First-principles data

Compound  Space group  System  Theory  Remark  Result
gaseous TiCl4  -  name: titanium tetrachloride  B2GP-PLYP-D3(BJ)//ωB97X-D3(BJ)  -  VIE 11.67 eV
bare Ru(0001)  -  reaction Hf(NEtMe)4 → C12H31HfN4* + H* (by C-H scission; Hf(NEtMe)4 = tetrakis(ethylmethylamido)hafnium) at a full inhibitor layer of butanethiol (bound by BuSH → C4H9S* + ½ H2; 5.7 per nm²), less one molecule per cell,, 1.57 nm² cell  r2SCAN+rVV10  not checked against measurements  TS energy relative to separated reactants 1.12 eV; transition-state energy relative to the adsorbed state 1.86 eV; ΔE_TS, inhibited minus uninhibited surface, each at its best site 4.58 eV; ΔE, separated reactants → adsorbed products 0.56 eV
amorphous Si2N2O with 1.7 NH2, 3.4 OH and 3.4 NH per nm²  -  reaction N-H* + GeH4 → N-GeH3* + H2, 1.18 nm² cell  ωB97M-V//r2SCAN+rVV10  not checked against measurements; its edge-sharing tetrahedra may be unusually reactive; one patch of a glass that a learned potential made; the slab has a lower form  ΔE, separated reactants → adsorbed products -0.03 eV; ΔE, separated reactants → separated products 0.06 eV; desorption energy of the gaseous by-product 0.08 eV
InGaZnO4 (amorphous, quench rate = 270 K/ps)  -  Ga atom (with a share of the trapped electrons; neighbours O at 1.89, 1.90 and 1.91 Å; nearest metal Ga at 2.37 Å; 2.28 Å from the defect) at interstitial H (charge -1; as a hydroxyl; nearest metals Ga at 2.3 Å, Ga at 2.6 Å, In at 2.9 Å, Ga at 2.9 Å and Zn at 3.0 Å)  r2SCAN  a learned potential made the glass; metals trap two of the electrons, and in HSE06 such forms are almost never as stable as charge +1; includes a lasting rearrangement of the glass  increase in s-electron count within the atomic sphere relative to the same atom without the defect 0.13
ferroelectric Pca2_1 Hf0.5Zr0.5O2(111) film sandwiched between Ru(0001) electrodes under short-circuit conditions  -  6 cation planes thick, ordered alloy, hcp Ru strained to fit the film, abrupt single-domain model, polarization counted from cubic fluorite, with 1/2 N added for each outermost cation at its top interface, at the bottom electrode  PBEsol with a finer k-mesh on r2SCAN+rVV10 geometries  the same calculation in r2SCAN+rVV10 missed its lab check; includes any change in the interface's bonding  electron barrier change ΔΦ_n upon polarization switching (away from the electrode minus toward it) -0.14 eV
amorphous HfO2 surface with an OH density of 6.7 nm⁻²  -  reaction O-[C4H12NSi]* + HfCl4 → O-HfCl3* + [C4H12NSi]Cl at a full inhibitor layer of bis(dimethylamino)dimethylsilane (bound by SiMe2(NMe2)2 + H* → SiC4H12N* + C2H7N; 1.7 per nm²), less one molecule per cell,, surface cell area 1.19 nm²  HSE06-D3(BJ)//r2SCAN+rVV10  not checked against measurements; from a constrained structure, not a true saddle; one patch of a glass that a learned potential made; other bonds change too  TS energy relative to separated reactants -0.41 eV; transition-state energy relative to the adsorbed state 2.04 eV
a free-standing (112) film of 6 cation layers cut from anatase (I41/amd) TiO2  -  with 4 H2O taken up on each face per 29 Å² cell  LDA on r2SCAN+rVV10 geometries  not checked against measurements; these methods wrongly put other TiO2 phases below rutile  E_rel (refs. bulk P42/mnm rutile and free H2O, 0 K) -521.1 meV per cation; bulk energy difference ΔE (parent crystal minus P42/mnm rutile) -35.8 meV per cation
ZrO2  Pca21  Cd incorporated on the Zr sublattice (Cd_Zr), μ_i = μ_i(pure element) for every species  rev-vdW-DF2 with HSE06 band edges  not checked against measurements  midgap formation energy 7.37 eV; preferred defect charge q with the electron chemical potential at mid-gap -2 e
the gas-phase dissociative ionization e⁻ + Al(MeCp)Me2 → AlMe2⁺ + MeCp + 2 e⁻  -  -  ωB97M-V//ωB97X-D3(BJ)  not checked against measurements  thermochemical onset at 0 K 9.47 eV
MoOCl3 adsorbed on Mo/Si-terminated tetragonal MoSi2(110)  -  -  rev-vdW-DF2  this method missed its lab check  adsorption energy E_ads (negative = bound) -4.63 eV; formation energy relative to Mo(s), HCl(g), H2O(g) and H2(g) -5.05 eV
tetragonal (P42/nmc) HfO2 with Sc on 3.12% of the cation sites and Ta on 3.12% of the cation sites  -  stress-free, one quasi-random Hf30ScTaO64 cell  r2SCAN+rVV10  not checked against measurements; the cell is held, and may deform if free  one third of the trace of the optical dielectric tensor 4.78
wurtzite GaN  -  Ti interstitial (Ti_i), N↑ − N↓ equivalent to 0 μB at q = +4 and 1 μB at q = +3  HISS  an unsure charge correction  generalised configuration coordinate offset ΔQ between the +4 and +3 charge states 1.80 amu^½ Å; maximum atomic displacement between charge states +4 and +3 0.14 Å
lanthanum- and germanium-doped Pca2_1 Hf0.5Zr0.5O2 with the two dopants on 6.25% and 3.12% of the cation sites respectively and 1.56% of the O sites vacant for charge compensation  -  σ = 0, single SQS configuration, Zr15Hf14La2GeO63  HSE06  -  mean static dielectric constant at fixed strain 24.1; ε_a at fixed strain (static, long axis) 20.1; ε_22(0), electronic plus ionic, at fixed strain 26.0; ε_cc(0) at fixed strain, c being the polar axis 26.1
pristine NiSi(010) in the Pnma setting, where b is the smallest lattice parameter  -  reaction SiMe3(NMe2) → SiMe3* + NMe2* (SiMe3(NMe2) = (dimethylamino)trimethylsilane), at a gas pressure of 10 Pa, in a 1.13 nm² simulation cell  transition-state theory on rev-vdW-DF2//r2SCAN+rVV10  this method missed its lab check on sticking probabilities; the slab has a lower form  log10 of the first-order rate constant for reaction of the adsorbed species, in s⁻¹, at 250 °C 2.9
polar orthorhombic (Pca21) Hf0.5Zr0.5O2 with Mg on 3.12% of the cation sites and compensating vacancies on 1.56% of the O sites  -  film constrained in plane to the (001) net of the polar phase, biaxially strained by -2%, own lowest-energy orientation, alloy modeled by one Zr16Hf15MgO63 SQS  LDA  not checked against measurements  shortest axis of the pseudocubic unit cell 4.896 Å; intermediate pseudocubic lattice parameter 5.084 Å; longest edge of the pseudocubic cell 5.212 Å
amorphous In-Ga-Zn oxide (In:Ga:Zn = 10:1:1)  -  Zn atom (bonded to 4 O at 1.89 to 1.98 Å), defect-free, quenched sample 3  HSE06 on r2SCAN geometries  such values missed their lab check; a learned potential made the glass  nuclear quadrupole coupling constant C_Q of ⁶⁷Zn -16.5 MHz
5-layer stack of GaSe in AbbA BccB CaaC AbbA BccB stacking  -  site letters run upward through the stack, cations lowercase and anions uppercase  LDA  not checked against measurements  interplanar spacing across the van der Waals gap between layers 1 and 2 from the bottom 3.096 Å; interplanar spacing across the van der Waals gap between layers 2 and 3 from the bottom 3.095 Å; interplanar spacing across the van der Waals gap between layers 3 and 4 from the bottom 3.096 Å; interplanar spacing across the van der Waals gap between layers 4 and 5 from the bottom 3.096 Å
the reaction SiI2N(CH3)2* → N(CH3)2* + SiI2* on Si-terminated C54-TiSi2(111)  -  -  rev-vdW-DF2  not checked against measurements  energy change of the surface reaction, each species adsorbed on its own 0.20 eV
RhAl(110) slab with one Pt atom substituted at the Rh site 0.2 Å below its Al/Rh-terminated surface  -  -  RPBE on rescaled rev-vdW-DF2 geometries  the same calculation in rev-vdW-DF2 missed its lab check on pure metals  Pt-for-Rh substitution energy vs. solid platinum and rhodium -0.44 eV; segregation energy relative to the equivalent site 4.3 Å below the surface (negative if this site is favored) -0.72 eV
W-doped polar orthorhombic (Pca2_1) HfO2 with W on 6.25% of the cation sites and compensating vacancies on 3.12% of the cation sites  -  σ = 0, single SQS configuration, Hf29W2O64  HSE06  not checked against measurements  one third of the trace of the optical dielectric tensor 4.48
gaseous Ge(mmp)2  -  mmp: 1-methoxy-2-methyl-2-propoxo  PBE0-D3(BJ)  -  dipole moment of the molecule, μ 1.61 D; highest occupied molecular orbital (HOMO) energy -5.94 eV; calculated HOMO–LUMO gap 5.73 eV; zero-point correction 836.7 kJ mol⁻¹; standard molar entropy at 298 K 577 J/(mol K); harmonic frequency of the strongest IR band 1209 cm⁻¹
AlSb  F-43m  P on Al's site, neutral  PBEsol (partly with r2SCAN force constants) + T-matrix and Boltzmann transport  the same calculation in r2SCAN missed its lab check; from a small supercell, whose images affect the defect strongly  concentration of defects at which the phonon thermal conductivity at 300 K falls by 10% 1.9e+18 per cm³; concentration of defects at which the phonon thermal conductivity at 300 K falls by 50% 4.3e+19 per cm³
gas-phase reaction Se(NMe2)2 → Se(NMe2) + NMe2  -  -  a collision-limit estimate on ωB97M-V//PBE0-D3(BJ)  not checked against measurements  log10 of an upper bound on the high-pressure rate constant in s⁻¹ at 200 °C 0.8; log10 of an upper bound on the high-pressure rate constant in s⁻¹ at 300 °C 4.2; log10 of an upper bound on the high-pressure rate constant in s⁻¹ at 400 °C 6.5
gaseous NiClBr  -  name: bromochloronickel  binary-encounter-Bethe (BEB) theory on Hartree-Fock orbitals with an ωB97M-V threshold  not checked against measurements; Hartree-Fock's electronic state may differ from DFT's  Maxwellian electron-impact ionization rate coefficient at T_e = 2 eV 2.3e-16 m³/s; Maxwellian electron-impact ionization rate coefficient at T_e = 3 eV 2.1e-15 m³/s; Maxwellian electron-impact ionization rate coefficient at T_e = 5 eV 1.4e-14 m³/s; Maxwellian electron-impact ionization rate coefficient at T_e = 10 eV 7.3e-14 m³/s
low quartz (SiO2)  -  Cu–N complex (Cu_i–N_O), charge -1, spin 1/2, about C1 symmetry, nucleus: O with 2 Si at 1.60 to 1.74 Å and 1 Cu at 2.36 Å, 2.36 Å from the atom with the most spin  HSE06  this charge is never the stable one  local p-channel spin population (PAW-sphere projection) 0.124 electrons
amorphous InGaZnO_x (In/Ga/Zn molar ratio 2/1/1)  -  In atom (with a share of the trapped electrons; neighbours O at 2.09, 2.26 and 2.32 Å; nearest metal Zn at 2.60 Å; 3.84 Å from the defect) at interstitial H (charge -1; as a hydroxyl; nearest metals Ga at 2.4 Å, Zn at 2.5 Å, In at 2.6 Å, Zn at 2.7 Å and Ga at 3.1 Å)  r2SCAN ΔSCF  not checked against measurements; a learned potential made the glass; metals trap two of the electrons, and in HSE06 such forms are almost never as stable as charge +1; includes a lasting rearrangement of the glass; without the cell's charged background, about 0.2 eV higher per unit of positive charge  In 3d core-level shift (CLS) from the mean In binding energy in the pristine film 0.00 eV
an extra Al atom in amorphous ZnSnO3  -  charge +3, Fermi level at mid-gap, mean over cells' lowest sites  HSE06 on r2SCAN geometries  not checked against measurements; a learned potential made the glass  solution energy relative to a free Al atom -10.68 eV
hydroxylated α-Al2O3(0001) (15.3 bridging OH/nm²)  -  ordered monolayer of the aminosilane C22H49NSi (O-H* + R-SiMe2(NMe2) → O-SiMe2R* + HNMe2, R = octadecyl)  r2SCAN+rVV10 on rev-vdW-DF2 geometries  not checked against measurements; a small difference, which magnifies errors  ΔE per added molecule (2.04 → 2.56 molecules/nm², ΔE < 0 favorable) -1.9 eV; ΔE per added molecule (2.56 → 3.41 molecules/nm², ΔE < 0 favorable) 1.6 eV
amorphous InGaZnO_x (In/Ga/Zn molar ratio 1/1/4)  -  Zn atom (bonded to 4 O; 3.64 Å from the defect) at interstitial H (charge -1; as a hydroxyl; nearest metals Ga at 2.5 Å, Zn at 2.7 Å, In at 2.8 Å, Ga at 3.4 Å and Zn at 3.6 Å)  r2SCAN  such values missed their lab check; a learned potential made the glass; metals trap two of the electrons, and in HSE06 such forms are almost never as stable as charge +1; includes a lasting rearrangement of the glass  nuclear quadrupole coupling constant C_Q of ⁶⁷Zn -17.8 MHz; EFG asymmetry parameter η 0.18
zinc-blende InSb  F-43m  La incorporated on the In sublattice (La_In), μ_i = μ_i(pure element) for every species  HSE06  an unsure finite-size correction; a hybrid suits this metal reservoir poorly; not checked against measurements  midgap formation energy -0.41 eV; preferred defect charge q with the electron chemical potential at mid-gap 0.00 e; defect formation energy at the valence band maximum (q = 0) -0.41 eV
the gas-phase reaction Zr(nPr)Cl3 → ZrCl3 + nPr  -  -  a collision-limit estimate on ωB97M(2)//PBE0-D3(BJ)  not checked against measurements  log10 of an upper bound on the high-pressure rate constant in s⁻¹ at 200 °C -11.8; log10 of an upper bound on the high-pressure rate constant in s⁻¹ at 300 °C -6.4; log10 of an upper bound on the high-pressure rate constant in s⁻¹ at 400 °C -2.6
w-AlN  -  H–vacancy complex (H_i–V_N), charge -1, spin 1/2, about C1 symmetry, nucleus: Al with 4 N at 1.87 to 1.89 Å, 3.08 Å from the atom with the most spin  PBEsol on HSE06 geometries  the isotropic part lacks core polarization  a_iso(²⁷Al) 20.9 MHz; ²⁷Al anisotropic hyperfine constant b (A∥ = a + 2b) 1.74 MHz